optB88-vdW//rev-vdW-DF2 gives the surface dissociation step AlHF* + * → AlF* + H* on Al/Co-terminated CoAl(110) (remark: this method puts whole depositions too far uphill) a reaction energy with each species adsorbed separately of -0.15 eV.

HSE06 + Boltzmann transport with a constant relaxation time predicts that SrAu2Al2 (P4/nmm) (r2SCAN structure) (remark: the same calculation in r2SCAN missed its lab check on Hall coefficients for a constant mean free path; the mean Hall coefficient's sign depends on the scattering that is assumed; so anisotropic that a polycrystal's value can lie far from the mean) has an ordinary low-field Hall coefficient RH for B ∥ a at 295 K (negative for electrons) of -1.70 ×10⁻¹⁰ m³/C, an ordinary weak-field Hall coefficient at 295 K with the field along the c axis (negative for electron-like carriers) of -0.183 ×10⁻¹⁰ m³/C and an ordinary Hall coefficient R0 in the weak-field limit at 295 K, averaged over directions (negative for electron-like carriers) of -1.19 ×10⁻¹⁰ m³/C.